Simulation summary

Calculations on Cd5ZnS5Se (P2) (+3% uniaxial strain along [001], other dimensions held) with GGA-PBEsol yield a directionally averaged hole effective mass (harmonic mean) of 0.276 m₀, an E(ε) − E(0) of 4.862 meV/atom and a σ_uniaxial (tensile > 0) of 2.399 GPa.
With GGA-PBE, we obtain for Co2Ni2CuPd (P3m1, trigonal) (+2% strain applied along the [0001] axis) a density of states N(E) averaged over approximately E_F ± 0.4 eV of 1.184 states/eV per atom, a spin polarization near E_F of -67.64 %, a max. atomic spin moment m_s of 1.847 μB, an E(ε) − E(0) of 3.911 meV/atom and a σ_uniaxial (tensile > 0) of 5.250 GPa.
Calculations on CoNiF4 (Cmmm, orthorhombic) ((001) in-plane biaxial strain of +1.2%) with GGA-PBE yield a magnetization M of 0.17 μ_B/atom.
With r2SCAN+rVV10, we obtain for ordered TiS0.5Se0.75Te0.75 (P3m1, trigonal) a density of states N(E) averaged over approximately E_F ± 0.4 eV of 0.348 states/eV per atom.
With GGA-PBE, we obtain for CsGeI2Br (Pmmm, orthorhombic) (+2% strain applied along the [100] axis) (remark: doubtful) an effective mass of electrons of 0.21 m₀.
Calculations on Hf2IrAgSn2 (R3m) (+1.6% uniaxial strain along [1-100]) with PET-OMat-S+D3(BJ) (machine-learned potential) yield an E(ε) − E(0) of 2.380 meV/atom and a σ_uniaxial (tensile > 0) of 2.234 GPa.
Calculations on an ultrathin sheet of TiSe2 with GGA-PBEsol yield an average nearest-neighbor distance of 2.534 Å, a thickness between the outermost atoms of 3.113 Å, a unit-cell parameter a of 3.464 Å and a ⟨d⟩ from the Ti site to its 6 NNs of 2.534 Å.
Calculations on ScBi2RuO6 (R3, rhombohedral) with PET-OMat-S (machine-learned potential) yield an atomic volume of 13.4 A^3/atom.
With PW91, we obtain for ζ-FeZn13 (shear strain of +4.5% between the [100] and [010] directions) a density of states N(E) averaged over approximately E_F ± 0.4 eV of 0.294 states/eV per atom, an E(ε) − E(0) of 6.576 meV/atom and a tangential stress of 3.330 GPa.
Calculations on Co2PdNi2 (R-3m, rhombohedral) ((0001) in-plane biaxial strain of +2%) with r²SCAN yield a density of states N(E) averaged over approximately E_F ± 0.2 eV of 1.132 states/eV per atom, a spin polarization near E_F of -76.01 % and a max. atomic spin moment m_s of 2.004 μB.
Calculations on ordered GaP0.5As0.5 (P-4m2, tetragonal) (at the lattice parameters of Al2PAs) with GGA-PBE yield a polycrystalline shear modulus in the Voigt-Reuss-Hill approximation of 45.86 GPa, a polycrystalline Young's modulus (Hill) of 112.8 GPa, a stiffness matrix element C11 of 139.4 GPa, a stiffness matrix element C12 of 22.45 GPa and a stiffness matrix element C13 of 47.89 GPa.
Calculations on Pb2Nb2O7 (Fd-3m, cubic) (-2.4% biaxial (001) strain at constant perpendicular cell length) with HSE06@PBE yield a computed band gap of 2.36 eV.
With SevenNet-0 (machine-learned potential), we obtain for LiCO2 (P21/c) an atomic volume of 10.0 A^3/atom.
With HSE06+D3(BJ), we obtain for an ultrathin sheet of BiTeCl (uniaxial strain ε_xx = -0.8%, x ∥ shortest lattice vector) a computed minimum direct band gap of 2.502 eV.
With GGA-PBE, we obtain for CdBiS2Cl (Pnma, orthorhombic) ((100) in-plane biaxial strain of -3%) a directionally averaged hole effective mass (harmonic mean) of 3.709 m₀, an E(ε) − E(0) of 8.026 meV/atom and an average in-plane normal stress (+ tensile, − compressive) of -1.749 GPa.
With RPBE, we obtain for FeIr3Sn4 (R3) (+1.6% biaxial strain in the (0001) plane) (remark: not the ground state) a D(E_F) of 0.607 states/eV per atom, a spin polarization near E_F of -55.44 % and a max. atomic spin moment m_s of 1.930 μB.
Calculations on rock-salt PbSe (Fm-3m, cubic) with GFN1-xTB (tight binding) yield an incompressibility of 97 GPa. In the lab, it shows a bulk modulus of 54.1 GPa (298 K).
Calculations on Fe3Co2Ni (P4/mmm, tetragonal) (uniaxial [001] strain of +3%, laterally clamped) with GGA-PBE yield a max. atomic spin moment m_s of 2.743 μB.
With optB88-vdW, we obtain for InScPI (P4mm, tetragonal) (at p = 4.5 GPa) a density of states N(E) averaged over approximately E_F ± 0.2 eV of 0.271 states/eV per atom and a ⟨v_F⟩ of 3.819 10⁵ m/s.
Calculations on ordered Ca0.5Sr0.5HfO3 (P4/mmm, tetragonal) (at p = 3 GPa) with HSE06@PBE yield a computed band gap of 5.55 eV.
With GGA-PBEsol, we obtain for ordered RuGe0.25Si0.75 (R3, rhombohedral) ((0001) in-plane biaxial strain of +1.5%) an atomic volume of 13.5 A^3/atom.
With GGA-PBEsol, we obtain for Y3Cu2 (P63/m, hexagonal) ((11-20) in-plane biaxial strain of +2%) an atomic volume of 23.4 A^3/atom.
With GGA-PBE, we obtain for BaSrGe2O6 (P4/mmm) a lowest optical phonon frequency at Γ (imaginary shown as negative) of 114.3 cm⁻¹.
With r²SCAN, we obtain for Zn3SeTe2 (P-3m1) a computed band gap of 0.00 eV.
With LDA, we obtain for ordered PbS0.25Se0.25Te0.5 (Pm, monoclinic) (remark: doubtful) an effective mass of electrons of 0.68 m₀.
With r²SCAN, we obtain for an ultrathin sheet of ordered MoS0.5Se1.5 (uniaxial strain ε_xx = +2%, x ∥ shortest lattice vector) (remark: doubtful) a VBM depth below vacuum of 5.54 eV.
With GGA-PBEsol, we obtain for NbGa2 (P6/mmm, hexagonal) a lowest optical phonon frequency at Γ (imaginary shown as negative) of 82.54 cm⁻¹.
With r²SCAN, we obtain for cubic Rb3Bi an atomic volume of 45.6 A^3/atom.
With PW91, we obtain for an ultrathin sheet of HfTaS2Se2 a computed band gap of 0.00 eV.
With HSE, we obtain for an ultrathin sheet of PtS2 (at the lattice parameters of PtSe2) a VBM depth below vacuum of 6.84 eV.
With vdW-DF2, we obtain for W2MoO9 (Cmmm, orthorhombic) a computed minimum direct band gap of 0.953 eV.
With GGA-PBE, we obtain for an ultrathin sheet of FeSe (remark: doubtful) a density of states N(E) averaged over approximately E_F ± 0.2 eV of 0.697 states/eV per atom.